Computed values

formula	symmetry	method	remark	bulk modulus [GPa]
PtScLiSi	F-43m, cubic	WC	-	131
FeVF6	R-3, rhombohedral	DFT (PBEsol)	-	14
SnRhZrLi	F-43m, cubic	SevenNet-l3i5 (machine-learned potential)	-	130
Cs3TeO4H	P-43m, cubic	MACE-MPA-0 (machine-learned potential)	-	18
HgHfF6	R-3	DFT (r2SCAN)	doubtful: it relaxed to a cell whose proportions differ from the given one's by over 8%	11
InTi7N2	Fm-3m, cubic	DFT (PBEsol)	-	172
SnGa2S	I-42d, tetragonal	DFT (PBEsol)	-	51
Sc6TeSe12	R-3, rhombohedral	SevenNet-0 (machine-learned potential)	-	56
Ti2ZrS2Se4	C2, monoclinic	r2SCAN+rVV10	-	36
scandium orthophosphate	P2_1/c, monoclinic	DFT (PBEsol)	-	215
Zn5Cd2BeTe8	R3m, rhombohedral	MACE-MPA-0 (machine-learned potential)	-	44
Pd5AuAs	P4/mmm, tetragonal	DFT (PBEsol)	-	182
Sr4Zn	I4/mmm	hybrid DFT (HSE06)	-	15
ordered Hg0.125Zn0.875Te	P3m1, trigonal	PET-MAD-S 1.6 (machine-learned potential)	-	46
Sn3Ge3N8	R-3m	DFT (PBEsol)	-	199
Ru4V3Zr	P4/mmm, tetragonal	MACE-MPA-0 (machine-learned potential)	-	166
AgScS2	C2, monoclinic	PET-OMat-S+D3(BJ) (machine-learned potential)	-	77
Zn5AgNi	P4/mmm, tetragonal	DFT (PBEsol)	-	108
HfSc2SrO6	P-3m1, trigonal	DFT (PBEsol)	-	153
CSi7	R3	DFT (PBEsol)	doubtful: the cells may differ in a second way, such as a distortion that only some of them made, so their differences needn't come from the stated change	54
Ca3SiF2	Cmcm, orthorhombic	hybrid DFT (HSE06)	-	46
ordered NaBa0.5Sr0.5P	P-4m2, tetragonal	DFT (PBEsol)	-	33
calcium hydride	Fm-3m, cubic	DFT (r2SCAN)	-	46
ordered CuIn0.5Ga0.5O2	C2/m, monoclinic	PET-OMAD-S (machine-learned potential)	-	144
ordered Al0.5In1.5O3	R3, rhombohedral	DFT (PBEsol)	-	178
Hf3SiO8	P-43m, cubic	DFT (PBEsol)	-	254
BiCsN	C2/m, monoclinic	DFT (PBEsol)	-	11
CoIrTa	P6_3/mmc, hexagonal	DFT (r2SCAN)	-	300
Al3Ni4Ge	Im-3m, cubic	hybrid DFT (HSE06)	-	176
Mo2WTa	C2/m, monoclinic	EAM (force field)	-	263
AlIn4CuSe8	P-42m, tetragonal	DFT (PBEsol)	-	33
SnZrBa2O6	P4/mmm, tetragonal	rigid-ion Morse (force field)	-	167